Calculated properties

Nb-Cu-Rh compound Nb10CuRh (space group #12)
functional: MACE-MPA-0 (machine-learned potential)
volume: 17.3 Å³/atom

cobalt zinc silicide (Co2ZnSi) (space group #65)
functional: HSE06
density of states within about 0.4 eV of the Fermi level: 0.355 states/eV per atom
shear modulus (Hill average): 103.6 GPa
Young's modulus (Hill average): 266.8 GPa
Poisson's ratio (Hill average): 0.288
longitudinal speed of sound in a polycrystal: 6.529 km/s
transverse speed of sound in a polycrystal: 3.564 km/s

Bi4Sb2SeTe8, sheet
functional: PBEsol
ionization potential: 5.15 eV

ordered Ta0.5Nb1.5O5 (space group #1), neutral V_Nb defect (site 2 of 3), 28-atom supercell
functional: PBEsol
net spin moment of the cell: 1 μB
largest spin moment on one atom: 0.375 μB

Hf-Nb-Ag compound HfNbAg (space group #129), (100) slab, 5.1 Å thick layer
functional: HSE06
computed band gap: 0.00 eV

zirconium niobium carbide (ZrNb2C3) (space group #71)
functional: PET-OMAD-S (machine-learned potential)
formation energy: -0.76 eV/atom

Gd-Co-Ga compound GdCo3Ga2 (space group #191), neutral V_Gd defect (6-fold site), 36-atom supercell
functional: r2SCAN
remark: doubtful
net spin moment of the cell: 58.78 μB

lutetium scandium iridium oxide (LuSc5IrO12) (space group #1)
functional: mBEEF
computed band gap: 0.61 eV